Simulation summary

[r2SCAN] a-InGaZnO₄ cooled at a rate of 3 × 10¹² K/s, O atom (bonded to 1 In and 2 Ga; 2.98 Å from the defect) at an O vacancy holding one H (charge -1; as H on metal; the missing O was bonded to 2 In, 1 Ga and 1 Zn; nearest metals In at 1.3 Å, In at 2.1 Å, Ga at 2.3 Å, Zn at 2.7 Å and Ga at 3.4 Å) (remark: not checked against measurements; a learned potential made the glass; metals trap two of the electrons, and in HSE06 such forms are almost never as stable as charge +1; without the cell's charged background, about 0.2 eV higher per unit of positive charge; with the core hole its sign may differ): O 1s binding energy shift in the initial-state approximation, relative to the O mean in the pristine film = 0.36 eV, defect-induced initial-state shift in the O 1s binding energy of the same atom = 0.16 eV